{"formula": "W(110)/ZrO2-terminated cubic perovskite-type BaZrO3(001) interface", "xc": "r²SCAN+rVV10", "interfacial distance [Å]": 1.76}